- ZrNiAl-type GdPdAl: PBEsol+DMFT largest lasting moment of a d shell in the paramagnet 0.001 μB, largest instantaneous moment of a d shell 0.769 μB, mass enhancement of the quasiparticles 1.002
- orthorhombic Cr$_{2}$Ir$_{3}$Rh$_{9}$Pd$_{2}$ (Fmm2): PBEsol+DMFT largest lasting moment of a d shell in the paramagnet 0.961 μB, largest instantaneous moment of a d shell 2.321 μB, mass enhancement of the quasiparticles 1.360
- orthorhombic CrFeIr$_{2}$ (Pmm2), neutral chromium vacancy ($\mathrm{V_{Cr}}$), 32-site supercell: PBEsol+DMFT largest lasting moment of a d shell in the paramagnet 0.967 μB, largest instantaneous moment of a d shell 2.100 μB
- trigonal La$_{3}$Rh$_{9}$B$_{2}$Sb (P-3m1), substitutional chlorine on the boron site ($\mathrm{Cl_{B}}$), substituted fraction x = 1/4: PBEsol+DMFT largest lasting moment of a d shell in the paramagnet 0.133 μB, largest instantaneous moment of a d shell 1.226 μB
- trigonal W$_{3}$VS$_{7}$Te (P3m1), substitutional antimony on the tungsten site ($\mathrm{Sb_{W}}$) (site 1 of 3), substituted fraction x = 1/12: PBEsol+DMFT largest lasting moment of a d shell in the paramagnet 0.740 μB, largest instantaneous moment of a d shell 1.961 μB
- PtPdNi2 (R-3m), (11-20) surface, 4.0 Å film: PBEsol+DMFT largest lasting moment of a d shell in the paramagnet 0.811 μB, largest instantaneous moment of a d shell 1.050 μB, mass enhancement of the quasiparticles 3.612
- VMoTaO6 (P-421m): PBEsol+DMFT largest lasting moment of a d shell in the paramagnet 0.641 μB, largest instantaneous moment of a d shell 1.727 μB, mass enhancement of the quasiparticles 1.587
- triclinic Nb$_{4}$NiPdS$_{8}$ (P-1): PBEsol+DMFT largest lasting moment of a d shell in the paramagnet 0.529 μB, largest instantaneous moment of a d shell 1.674 μB, mass enhancement of the quasiparticles 1.550
- tetragonal Fe$_{4}$Pt$_{5}$Ni$_{4}$ (I4/m): PBEsol+DMFT largest lasting moment of a d shell in the paramagnet 2.596 μB, largest instantaneous moment of a d shell 2.817 μB
- cubic V$_{4}$CoRu$_{3}$ (Im-3m): PBEsol+DMFT largest lasting moment of a d shell in the paramagnet 1.184 μB, largest instantaneous moment of a d shell 1.906 μB
- Co2AlGe (Fm-3m), neutral Al-on-Ge antisite, 32-atom cell: PBEsol+DMFT largest lasting moment of a d shell in the paramagnet 0.324 μB, largest instantaneous moment of a d shell 1.344 μB
- tetragonal Pd$_{5}$BiSe$_{2}$ (I4/mmm), isolated sheet, 1 ML: PBEsol+DMFT largest lasting moment of a d shell in the paramagnet 0.026 μB, largest instantaneous moment of a d shell 0.778 μB, mass enhancement of the quasiparticles 1.052
- monoclinic HCuTlSeO$_{5}$ (P2$_{1}$/m), substitutional aluminum on the thallium site ($\mathrm{Al_{Tl}}$), substituted fraction x = 1/4: PBEsol+DMFT (remark: not the ground state) largest lasting moment of a d shell in the paramagnet 0.947 μB, largest instantaneous moment of a d shell 0.985 μB
- orthorhombic RuFeSi (Cmcm), substitutional cobalt on the iron site ($\mathrm{Co_{Fe}}$), doped with 8.33% cobalt: PBEsol+DMFT largest lasting moment of a d shell in the paramagnet 1.263 μB, largest instantaneous moment of a d shell 2.044 μB
- orthorhombic ZrNb$_{2}$VN$_{4}$ (Pmm2): PBEsol+DMFT largest lasting moment of a d shell in the paramagnet 0.267 μB, largest instantaneous moment of a d shell 1.721 μB
- WMo2VTe8 (Pmm2): PBEsol+DMFT largest lasting moment of a d shell in the paramagnet 0.758 μB, largest instantaneous moment of a d shell 2.054 μB
- (100) monoclinic Ni$_{8}$Cu$_{3}$ surface (C2/m), 3.8-Å-thick slab: PBEsol+DMFT largest lasting moment of a d shell in the paramagnet 0.798 μB, largest instantaneous moment of a d shell 1.027 μB, mass enhancement of the quasiparticles 4.750
- RuCo3CuAl3 (P4mm): PBEsol+DMFT largest lasting moment of a d shell in the paramagnet 1.229 μB, largest instantaneous moment of a d shell 1.717 μB
- orthorhombic CaCoO$_{2}$ (Cmmm): PBEsol+DMFT largest lasting moment of a d shell in the paramagnet 2.890 μB, largest instantaneous moment of a d shell 2.914 μB
- (100) tetragonal LaMnTiGe$_{2}$ surface (I-4m2), 4.1-Å-thick slab: PBEsol+DMFT largest lasting moment of a d shell in the paramagnet 2.220 μB, largest instantaneous moment of a d shell 2.818 μB
- hexagonal MoVS$_{3}$Te (P-6m2), neutral sulfur vacancy ($\mathrm{Vac_{S}}$) (site 3 of 3), 36-site supercell: PBEsol+DMFT largest lasting moment of a d shell in the paramagnet 0.821 μB, largest instantaneous moment of a d shell 1.940 μB
- K$_{2}$NaCuF$_{6}$ elpasolite, substitutional oxygen on the fluorine site ($\mathrm{O_{F}}$), doped with 16.7% oxygen: PBEsol+DMFT largest lasting moment of a d shell in the paramagnet 0.877 μB, largest instantaneous moment of a d shell 1.091 μB
- TaNb7 (I4/mmm), neutral Ta-on-Nb antisite (site 1 of 3), 32-atom cell: PBEsol+DMFT largest lasting moment of a d shell in the paramagnet 0.146 μB, largest instantaneous moment of a d shell 1.744 μB
- (110) tetragonal Rh$_{3}$NiGa$_{2}$ surface (P4/mmm), 6.3-Å-thick slab: PBEsol+DMFT largest lasting moment of a d shell in the paramagnet 0.605 μB, largest instantaneous moment of a d shell 1.208 μB, mass enhancement of the quasiparticles 1.743
- Y5Nb2O12 (C2/m): PBEsol+DMFT largest lasting moment of a d shell in the paramagnet 0.123 μB, largest instantaneous moment of a d shell 1.412 μB, mass enhancement of the quasiparticles 1.182
- cubic Ti$_{4}$Co$_{7}$Ge$_{6}$ (Im-3m): PBEsol+DMFT largest lasting moment of a d shell in the paramagnet 0.160 μB, largest instantaneous moment of a d shell 1.611 μB
- tetragonal Sc$_{4}$TiAl$_{3}$ (P4/mmm), neutral scandium vacancy ($\mathrm{V_{Sc}}$), 32-site supercell: PBEsol+DMFT largest lasting moment of a d shell in the paramagnet 1.904 μB, largest instantaneous moment of a d shell 2.307 μB
- (100) monoclinic RuCo$_{2}$Ni$_{2}$ surface (C2/m), 10.8-Å-thick slab: PBEsol+DMFT largest lasting moment of a d shell in the paramagnet 0.986 μB, largest instantaneous moment of a d shell 1.680 μB, mass enhancement of the quasiparticles 2.261
- tetragonal Co$_{3}$Pt (I4/mmm): PBEsol+DMFT largest lasting moment of a d shell in the paramagnet 0.915 μB, largest instantaneous moment of a d shell 1.677 μB, mass enhancement of the quasiparticles 2.380
- LiMnPO4 (Cmcm): PBEsol+DMFT (remark: not the ground state) largest lasting moment of a d shell in the paramagnet 4.858 μB, largest instantaneous moment of a d shell 4.872 μB
- tetragonal K$_{2}$CuNiF$_{6}$ (I4/mmm), substitutional zinc on the copper site ($\mathrm{Zn_{Cu}}$), substituted fraction x = 1/4: PBEsol+DMFT largest lasting moment of a d shell in the paramagnet 1.917 μB, largest instantaneous moment of a d shell 1.937 μB
- monoclinic Cu$_{2}$BiO$_{4}$ (C2/c), substitutional selenium on the bismuth site ($\mathrm{Se_{Bi}}$), substituted fraction x = 1/4: PBEsol+DMFT largest lasting moment of a d shell in the paramagnet 0.831 μB, largest instantaneous moment of a d shell 0.949 μB